crystal; symmetry; system; functional; remark; result
RhSi; Pnma; W on Rh's site; RPBE on r²SCAN geometries; not checked against measurements; W impurity formation energy, referenced to bulk W and bulk Rh 2.35 eV
titanium disilicide; Cmcm; Au(i); r2SCAN meta-GGA; not checked against measurements; solution energy of Au relative to bulk Au 3.96 eV
molybdenum monocarbide; P-6m2; Os(C); RPBE on r²SCAN geometries; not checked against measurements; dissolution energy of Os with bulk Os and diamond as reference states 7.17 eV
extra Mo atom in amorphous SiOₓ with x = 1.75; -; in charge state +3, EF = (E_VBM + E_CBM)/2, averaged over the most favourable site per cell; r2SCAN meta-GGA; "not checked against measurements; the glass is a bond-switching model"; "solution energy relative to bulk Mo 10.12 eV; solution energy relative to a free molybdenum atom 4.51 eV"